Simulation summary

## amorphous multicomponent oxide with In, Ga and Zn cations in a mole ratio of 2:3:1, O atom (bonded to 3 In; 3.46 Å from the defect) at interstitial H (charge +1; as a hydroxyl; nearest metals Ga at 2.4 Å, In at 2.6 Å, In at 2.9 Å, Zn at 3.0 Å and Ga at 3.1 Å)
DFT (r2SCAN) results
remark: such values missed their lab check; a learned potential made the glass; includes a lasting rearrangement of the glass; the sign means little, as η is near 1
NQCC C_Q for ¹⁷O: 3.86 MHz
electric-field-gradient (EFG) asymmetry η: 0.95

## cubic Al in Fm-3m, no. 225, pair of oxygen interstitials, 108-atom host supercell
PBEsol on rescaled r²SCAN geometries results
remark: not checked against measurements; takes r2SCAN's k-mesh correction, which is too large for this functional
Eb of the most stable configuration found (Eb > 0 for attraction): 0.282 eV

## bare C54-TiSi2(001), surface Si atom (bonded to Si and 4 Ti, and to Hf of the adsorbate; level with the adsorbate-free surface's top heavy atom; one of 2 alike) beside intact adsorbed HfI4, coverage 0.64 per nm²
RPBE ΔSCF on r²SCAN+rVV10 geometries results
remark: its lab check passed, but had no case like this; the thin slab distorts; the surface is metastable, as it has a lower form
Si 2p3/2 binding energy (referenced to the Fermi level, calibrated to one measured line): 99.04 eV
EB(Si 2p3/2) − EB(substrate Si 2p3/2): -0.04 eV

## Nb3Be2 in P4/mbm, averaged over orientations, single crystal with fully diffuse surfaces
r²SCAN + a Boltzmann size-effect model results
remark: not checked against measurements; its bulk resistivity comes from a calculation that missed its lab check
295 K resistivity of a 5 nm-thick film: 51.2 uOhm cm
295 K resistivity of a 10 nm-thick film: 46.2 uOhm cm
295 K resistivity of a 20 nm-thick film: 43.9 uOhm cm
295 K resistivity of a 50 nm-thick film: 42.6 uOhm cm

## a-HfO₂ on a-In₂O₃, In atom (bonded to 4 O at 2.06 to 2.16 Å; 0.9 Å into the amorphous HfO2 from the interface) in a stack
HSE06 ΔSCF results
remark: atoms' shifts narrowly missed their lab check; one small model of the interface; includes this model's interface dipole
indium 3d binding energy minus its average over the interior of the amorphous In₂O₃ layer: 0.28 eV

## addition reaction MoO₂I₂ + SiH₄ → Mo(SiH₃O)(OH)I₂ in the gas phase
r²SCAN-D4//ωB97X-D3(BJ) results
remark: not checked against measurements
H(products) − H(reactants) at 298 K: -42.4 kJ mol⁻¹

## perovskite SrTiO₃:Ba (3 Ba_Sr per 4 f.u.), lowest arrangement found, (001) film clamped to the lattice of SrVO3, space group P4mm, pseudocubic axes a ≤ b
DFT (PBEsol) results
remark: not checked against measurements; functionals give different forms of the perovskite cell; for one orientation of the dopants; omits the quantum motion that keeps real SrTiO3 non-polar; includes local shifts around the defects
average polar displacement of Ti along a: 0.000 angstrom
average polar displacement of Ti along b: 0.000 angstrom
average Ti polar off-centering along c: 0.286 angstrom

## Zr–O bond cleavage in Zr(OH)₃-OZr(OH)₃ (ZrO₂ cluster model) by two HF molecules in aqueous solution, microsolvated by 3 additional H2O, c(preassociated etchant) = 1 mol/L, entering ligand first adds to the metal center
ωB97M-V/SMD//B3LYP-D4 results
remark: this method missed its lab check; the metal has fewer neighbors than in many solids, so may react far more easily than its film; the metal may hold too few waters; ωB97M-V's barriers on metals are below measured ones; forms with a further bridge, which can be much lower, were left out
Gibbs free energy barrier at 25 °C (largest rise from the reactants or any preceding minimum): 56.4 kJ mol⁻¹
log10 of the Eyring rate constant per bond (s⁻¹) at 25 °C and 1 M preassociated etchant: 2.9

## Nb(110) with its terrace covered by 0.8 Cl per nm², etch step *NbOCl + *Cl → NbOCl2(g) (the Nb is an adatom, and takes Cl from the terrace), simulation cell with a 1.23 nm² cross-section parallel to the surface
RPBE//r²SCAN+rVV10 results
remark: not checked against measurements; the open-shell product is less sure
reaction energy to the separated products: 3.63 eV
desorption energy of the volatile product: 3.30 eV

## NH/RhAl(110), Al/Rh-terminated surface, 1.01 nm² of surface per periodic cell
RPBE//rev-vdW-DF2 results
remark: not checked against measurements
mean reaction energy per adsorbate for forming the adlayer from NH₃(g) and H₂(g), at 1.0 nm⁻²: 0.25 eV
mean reaction energy per adsorbate for forming the adlayer from NH₃(g) and H₂(g), at 4.0 nm⁻²: 0.26 eV
mean reaction energy per adsorbate for forming the adlayer from NH₃(g) and H₂(g), at 5.9 nm⁻²: 0.31 eV
mean reaction energy per adsorbate for forming the adlayer from NH₃(g) and H₂(g), at 7.9 nm⁻²: 0.43 eV

## extra Si atom adsorbed on the terminating Si/Ti layer of FeB-type TiSi(010), ideal bulk termination
DFT (r2SCAN) results
remark: not checked against measurements; this ideal face wouldn't be stable in equilibrium
hTST prefactor for jumps in the [001] direction: 21 THz
TS imaginary frequency, magnitude, [001] direction: 3.8 THz

## bulk NiCl2 in R-3m, etch reaction NiCl2(s) + THF(g) → NiCl2(THF)(g)
rev-vdW-DF2//r²SCAN+rVV10 results
remark: only r2SCAN+rVV10 has a lab check's verdict
overall reaction energy per removed atom: 1.31 eV

## reaction MoHCp(CO)3(g) → Mo(s) + 5/2 C2H2(g) + 3 CO(g) + 1/2 H2(g)
ωB97M(2) with measured sublimation enthalpies results
remark: the same calculation in ωB97M-V missed its lab check
ΔrH(298 K): 6.43 eV

## bare monoclinic HfO2(-111), ordered monolayer of the alcohol C12H26O (R-OH → RO* + H*, R = dodecyl, H* on a surface anion), 2.29 molecules per nm², 1 per cell
optB88-vdW on rev-vdW-DF2 geometries results
remark: this kind of calculation missed its lab check; such changes were mostly too negative
surface-dipole contribution to the work function change on coating (vacuum-level step, no band bending): -0.63 eV

## polar orthorhombic (Pca21) Hf0.5Zr0.5O2 with Y on 6.25% of the cation sites and F on 3.12% of the anion sites, stress-free, one quasi-random Hf15Zr15Y2O62F2 cell
DFT (r2SCAN) results
mean static relative permittivity at constant strain: 23.1
static dielectric constant along the long a axis at fixed strain: 20.1
εb at fixed strain (static): 24.8
κ along the polar axis c (static, fixed strain): 24.5

## beta-SiC, bismuth dopant on a carbon site (BiC), q = +1, defect density 1×10²⁰ cm⁻³, without phonon-carrier scattering
HSE06 (partly with r²SCAN force constants) + T-matrix and Boltzmann transport results
remark: the same calculation in r2SCAN missed its lab check on dopants that give free carriers; the defect's scattering is probably a little low
phonon thermal conductivity at room temperature with mean free paths limited to 20 nm by boundary scattering: 29.1 W m-1 K-1
phonon thermal conductivity at room temperature with mean free paths limited to 100 nm by boundary scattering: 61.8 W m-1 K-1
phonon thermal conductivity at room temperature with mean free paths limited to 1000 nm by boundary scattering: 94.3 W m-1 K-1

## Ir atom inserted into amorphous HfO₂, charge q = 0, average of all cells
DFT (r2SCAN) results
remark: a learned potential made the glass
Bader net charge qB of Ir at the initial site of the migration path: 0.03 e
N↑ − N↓ in the initial state of migration: 1 Bohr magnetons
Ir nearest-neighbor distance before migration: 2.02 angstrom
deformation energy of the glass, initial site of the hop: 1.18 eV

## cubic BP, arsenic dopant on a boron site (AsB), q = +2
DFT (PBEsol) results
remark: from a small supercell, whose images affect the defect strongly
separation between the arsenic atom and each of its 4 nearest phosphorus atoms: 2.23 angstrom
spring constant along the As–P axis for each of the 4 nearest P atoms: 12.5 eV/Å²

## short-circuited WN(0001)/HfO₂(111)/WN(0001) capacitor with a polar Pca2_1 film and N-terminated electrodes, monodomain ferroelectric 6 cation layers thick, NiAs-phase WN strained to be commensurate with it, sharp interfaces, zero of polarization at cubic fluorite
PBEsol on r²SCAN+rVV10 geometries results
remark: not checked against measurements; the electrode is strained by up to 5.0%; an electrode reconstructed
internal electric field along the film normal (positive along the polarization): 5.5 MV/cm

## gas-phase dissociative electron attachment e⁻ + SeCl(NEtMe) → Se(NEtMe) + Cl⁻
B2GP-PLYP-D3(BJ)//ωB97X-D3(BJ) results
remark: not checked against measurements
thermochemical threshold at 0 K: -1.03 eV

## clean Pt(111) surface, one impact of a neutral 14.3 eV Xe atom, configuration of maximum force on the projectile, approach at 45° from perpendicular, extrapolated incoming path passing two first-layer Pt atoms at 1.17 and 1.94 Å, target temperature 0 K
DFT (r2SCAN) results
remark: not checked against measurements; one trajectory, not a mean
E_pot relative to the resting slab plus the isolated projectile: 5.95 eV

## dehydrated amorphous SiO₂ with 1.4 free OH groups per nm² and strained, exposed Si atoms, (dimethylamino)trimethylsilane adsorbed, cell footprint 1.45 nm²
transition-state theory on rev-vdW-DF2//r²SCAN+rVV10 results
remark: not checked against measurements; one patch of a glass that a learned potential made; the slab has a lower form
Arrhenius E_des for intact molecular desorption at 250 °C: 1.55 eV
common logarithm of k_des in s⁻¹ for the molecularly adsorbed species leaving intact at 150 °C: 1.4
common logarithm of k_des in s⁻¹ for the molecularly adsorbed species leaving intact at 250 °C: 5.0
common logarithm of k_des in s⁻¹ for the molecularly adsorbed species leaving intact at 350 °C: 7.3
common logarithm of k_des in s⁻¹ for the molecularly adsorbed species leaving intact at 450 °C: 9.0

## formation of MoO(NH₂)(OH)* from MoO₂(NH₃)* on the Mo/N-terminated (001) surface of β-Mo₂N
rev-vdW-DF2 results
N-H separation at the saddle point for the dissociating bond: 1.39 angstrom
H–O distance in the transition state, forming bond: 1.15 angstrom
absolute value of the transition-state imaginary frequency, frozen slab: 1055 cm⁻¹
Bader charge on the adsorbate in the transition state (net): -0.84 e
ΔE_ZPE‡ for the forward reaction: -0.15 eV

## wurtzite AlN in P6₃mc, no. 186, silicon dopant on an aluminum site (SiAl), charge 0, spin 1/2, about Cs symmetry, nucleus: Al with 4 N at 1.88 to 1.95 Å, 2.85 Å from the atom with the most spin, mean of 2 alike
hybrid DFT (HSE06) results
remark: this charge is never the stable one; the isotropic part lacks core polarization
smallest-magnitude principal value of the ²⁷Al hyperfine tensor: 1.09 MHz
principal ²⁷Al hyperfine coupling of second-largest magnitude: 1.25 MHz
²⁷Al principal hyperfine constant Aii (largest in magnitude): 25.6 MHz

## orthorhombic RuTaTe₄ in Pmn2₁, no. 31, structure optimized with r2SCAN, axes chosen so that c > b > a
LAK + Boltzmann transport with a constant mean free path results
remark: the same calculation in r2SCAN missed its lab check; without dispersion, so weakly bound layers or chains may lie too far apart; a component's sign depends on the scattering that is assumed; so anisotropic that a polycrystal's value can lie far from the mean
weak-field ordinary Hall coefficient at 295 K with the magnetic field along the a axis: 44.7 ×10⁻¹⁰ m³/C
ordinary low-field Hall coefficient RH for B ∥ b at 295 K (negative for electrons): 3.13 ×10⁻¹⁰ m³/C
ordinary Hall coefficient R0 in the low-field limit (T = 295 K, H ∥ c, negative for electrons): -0.248 ×10⁻¹⁰ m³/C
ordinary Hall effect (OHE) coefficient averaged over orientations at 295 K (weak field, negative for electrons): 15.9 ×10⁻¹⁰ m³/C

## Gd-doped tetragonal (P42/nmc) Hf₀.₅Zr₀.₅O₂ with Gd on 12.5% of cation sites and compensating vacancies on 3.12% of O sites, -2% biaxial strain relative to the polar phase's (001) plane, lowest-energy orientation for this phase, one Hf₁₄Zr₁₄Gd₄O₆₂ SQS cell
DFT (r2SCAN) results
remark: not checked against measurements; the tetragonal cell is distorted, and is tetragonal only on average; nearer to cubic than to tetragonal
pseudocubic short-axis length: 4.996 angstrom
intermediate edge length of the pseudocubic cell: 5.179 angstrom
longest pseudocubic lattice constant: 5.217 angstrom

## P21/c HfO₂ with 12.5% of the cations replaced by Yb, charge-balanced by O vacancies at 3.12% site concentration, cell and ions relaxed to zero stress, single Hf₂₈Yb₄O₆₂ SQS cell
DFT (LDA) results
remark: not checked against measurements
average high-frequency dielectric constant ε∞: 4.82

## H₃O⁺-assisted Si–N scission of Si(NHSiH₃)(OSiH₃)(OH)-NHSiH₃ (SiON cluster model) by HF in water, 3 more waters included explicitly, 1 mol dm⁻³ etchant with its components already associated, proceeds associatively, not by the lowest path found
r²SCAN-D4/SMD//B3LYP-D4 results
remark: this method missed its lab check; rough, as a constrained structure stands in for a saddle; ωB97M-V's Si-N barriers are far below those from measured etch rates
Gibbs free energy barrier at 25 °C (largest rise from the reactants or any preceding minimum): 32.1 kJ mol⁻¹

## gas-phase dissociative ionization e⁻ + HfCl2(NMe2)2 → HfCl(NMe2)2 + Cl⁺ + 2 e⁻
r²SCAN-D4//ωB97X-D3(BJ) results
remark: not checked against measurements
thermochemical threshold at 0 K: 18.49 eV

## β-phase Si₃N₄ (0001) surface with areal densities of 6.0 OH/nm² and 6.0 NH/nm², band of the antisymmetric Si-N stretch of NH bonded to two Si (one mode per cell), cell covering 1.5 square nanometres
r²SCAN+rVV10 results
remark: such values missed their lab check in r2SCAN+rVV10; less sure, as it couples to atoms that were held
wave number (harmonic): 903 cm⁻¹

## Se vacancy with added O near the interface of amorphous HfO2 on monolayer WSe2, interface 1, 1.6 Å deep in the monolayer WSe₂
TASK results
remark: one site in one model; shallow levels aren't counted
charge state of lowest formation energy for EF from Ev to Ec of monolayer WSe₂: 0.00 e

## interstitial molecular O₂ in amorphous In-Ga-Zn-O with In:Ga:Zn of 1:3:2, site bordering a void, geometry at charge 0: spin-triplet O₂, both O atoms without metal bonds
hybrid DFT (HSE06) results
remark: a learned potential made the glass; not checked against measurements, and a related check on crystals missed; one site in one model
effective two-electron correlation energy (U_eff): 0.88 eV